AFQMC gives cubic PbSr$_{3}$O$_{4}$ (Pm$\bar{3}$m) a cohesive energy of 4.964 eV/atom.
AFQMC predicts that tetragonal GaLiSe$_{2}$ (P$\bar{4}$m2) has a cohesive energy of 3.498 eV/atom.
AFQMC gives NaAgC2 (P4/mmm) a cohesive energy of 4.406 eV/atom.
AFQMC gives rhombohedral RbBr (R3m) a cohesive energy of 3.073 eV/atom. Experiment gives RbBr (Fm-3m) a cohesive energy of 3.05 eV per atom.
AFQMC gives sphalerite-type CdSe a cohesive energy of 2.590 eV/atom. In the lab, CdSe (P63mc) shows a cohesive energy of 108.8 kcal/mol (atomization energy per formula unit).
AFQMC predicts that GaSi3C3N (Pm) has a cohesive energy of 6.032 eV/atom.
AFQMC gives K2TlCl3 (Immm) a cohesive energy of 3.231 eV/atom.
AFQMC gives trigonal Ba$_{2}$NH (P$\bar{3}$m1) a cohesive energy of 3.382 eV/atom.